Calculated properties

| formula | symmetry | case | method | remark | ionization potential [eV] |
|---|---|---|---|---|---|
| tetragonal InK4Br5 (001) | I4/m | 13.1 Å thin film | WC | - | 5.08 |
| tetragonal GaIn4As5 (100) | I-4 | 19.0 Å thin film | DFT (PBEsol) | - | 4.74 |
| trigonal TlBaAs (11-20) | P3m1 | 6.9 Å thin film | r2SCAN meta-GGA | - | 3.39 |
| trigonal IrNaRb2Br6 (10-10) | P-3m1 | 12.7 Å thin film | HSE06 hybrid DFT | - | 5.85 |
| triclinic BaAs2Te2Se6 (110) | P-1 | 8.6 Å thin film | HSEsol | - | 5.35 |
| cubic lithium sulfide (110) | - | 8.0 Å thin film | HSE06@PBE | - | 6.08 |
| ZrSnS4 | Pmc21 | sheet, 2 layers | rVV10 | - | 6.71 |
| orthorhombic Sc2YLaO6 (110) | Pmn21 | 9.3 Å thin film | HSE06 hybrid DFT | - | 5.69 |
| monoclinic CuLaBaS3 (010) | P21/m | 8.1 Å thin film | BEEF-vdW | - | 4.51 |
| monoclinic Ag2Ca3F8 (100) | P2/m | 13.3 Å thin film | r2SCAN+D3(BJ)-ATM | - | 5.71 |
| Rb2NiS2 | Immm | (010) surface, 10.7 Å film | EV93 | - | 3.08 |
| orthorhombic silver gallium sulfide (AgGaS2) | Pmn21 | (100)-oriented surface, 7.8 Å thin film | v2-sregTM | - | 5.81 |
| LiNbO3-type magnesium metastannate (11-20) | - | 10.5 Å thin film | SCAN | - | 7.07 |
| orthorhombic PtCaH4 (100) | Immm | 5.8 Å thin film | r2SCAN meta-GGA | - | 5.04 |
| orthorhombic Ag2GeSTe2 (010) | Cmc21 | 10.9 Å thin film | DFT (PBEsol) | - | 5.05 |
| Rb2NaAs | P63/mmc | (11-20) surface, 10.8 Å film | HSEsol | - | 2.80 |
| In2BiSbTe6 | - | sheet | DFT-LDA | doubtful | 5.25 |
| CrLiRb2I6 | - | (10-10) film, roughly 14 angstroms thick, using the ordered phase's crystallographic axes, outermost iodine atoms replaced by chlorine | DFT (PBEsol) | - | 5.16 |
| ZnEuSbF | - | (100) film, ca. 8 Å thick, outermost antimony exchanged for bismuth | r2SCAN meta-GGA | - | 2.96 |
| orthorhombic yttrium nickelate (100) | - | 5.5 Å thin film | DFT (PBEsol) | - | 5.45 |
| rhombohedral AuHfN (11-20) | R-3m | 10.5 Å thin film | HISS | - | 4.45 |
| monoclinic AgBS2 (001) | P21 | 14.2 Å thin film | HSE06 hybrid DFT | - | 6.08 |
| trigonal BiMnCsCl6 (11-20) | P312 | 10.2 Å thin film | HISS | - | 7.79 |
| tetragonal TiRb2Cl4Br2 (100) | I4/mmm | 3.6 Å thin film | r2SCAN+D3(BJ)-ATM | - | 6.94 |